r²SCAN+U gives Li₄Fe₂Ti₃V₃O₁₆ (space group P1) a magnetic moment of 0.2 μB per atom.

DFT (r2SCAN) gives the 121Sb Mössbauer parameters of La₂Ni₄RhSb₃ (space group P4̄m2) a ⟨δ⟩ relative to InSb of 2.06 mm/s.

r²SCAN+rVV10 gives ZnSb₂Te (space group R3m) a theoretical Eg^dir of 0.39 eV and a theoretical energy gap including spin-orbit interaction of 0.00 eV.

DFT (r2SCAN) gives ZnIn₂Ga₂ (space group P4/mbm) a worst-axis resistivity scaling figure of merit ρ0 × λ of 10.1 ×10⁻¹⁶ Ω m².